First-principles data

DFT (PBEsol) gives Mg₄CsPAs₂ (space group #123) an elastic constant C13 of 10.92 GPa, an elastic constant C33 of 41.39 GPa, an elastic constant C44 of 12.45 GPa, a Poisson's ratio (Hill average) of 0.216, a longitudinal speed of sound in a polycrystal of 4.152 km/s and a transverse speed of sound in a polycrystal of 2.498 km/s.

DFT (PBEsol) gives ordered Sr₀.₅Ca₀.₅S (space group #166) an elastic constant C13 of 37.46 GPa, an elastic constant C33 of 97.33 GPa, an elastic constant C44 of 46.04 GPa, a Poisson's ratio (Hill average) of 0.230, a longitudinal speed of sound in a polycrystal of 5.734 km/s and a transverse speed of sound in a polycrystal of 3.394 km/s.

HISS gives GaIn₃ScN₅ (space group #160) an elastic constant C13 of 96.59 GPa, an elastic constant C33 of 315.0 GPa, an elastic constant C44 of 52.93 GPa, a Poisson's ratio (Hill average) of 0.324, a longitudinal speed of sound in a polycrystal of 6.402 km/s and a transverse speed of sound in a polycrystal of 3.270 km/s.

DFT (PBEsol) gives SrBaK₂Sb₂ (space group #115) an elastic constant C13 of 13.05 GPa, an elastic constant C33 of 38.77 GPa, an elastic constant C44 of 9.08 GPa, a Poisson's ratio (Hill average) of 0.291, a longitudinal speed of sound in a polycrystal of 3.189 km/s and a transverse speed of sound in a polycrystal of 1.730 km/s.

DFT (PBEsol) predicts that Zn₂CuPd (space group #123) has an elastic constant C13 of 145.2 GPa, an elastic constant C33 of 164.1 GPa, an elastic constant C44 of 90.22 GPa, a Drude plasma energy (mean over directions) of 7.941 eV, a Drude plasma energy (in the basal plane) of 7.825 eV and a Drude plasma energy (along c) of 8.166 eV.

DFT (PBEsol) gives LaMgAuAg (space group R3m) an elastic constant C13 of 52.60 GPa, an elastic constant C33 of 75.72 GPa, an elastic constant C44 of 29.56 GPa, a Drude plasma energy (mean over directions) of 5.041 eV, a Drude plasma energy (in the basal plane) of 5.601 eV and a Drude plasma energy (along c) of 3.674 eV.

DFT (PBEsol) gives PbBaTe₂ (space group #166) an elastic constant C13 of 31.06 GPa, an elastic constant C33 of 54.51 GPa, an elastic constant C44 of 33.25 GPa, a Poisson's ratio (Hill average) of 0.278, a longitudinal speed of sound in a polycrystal of 3.104 km/s and a transverse speed of sound in a polycrystal of 1.722 km/s.

r2SCAN meta-GGA predicts that HgMgSi₂As₄ (space group #82) has an elastic constant C13 of 53.94 GPa, an elastic constant C33 of 87.17 GPa, an elastic constant C44 of 46.15 GPa, a Poisson's ratio (Hill average) of 0.286, a longitudinal speed of sound in a polycrystal of 4.701 km/s and a transverse speed of sound in a polycrystal of 2.574 km/s.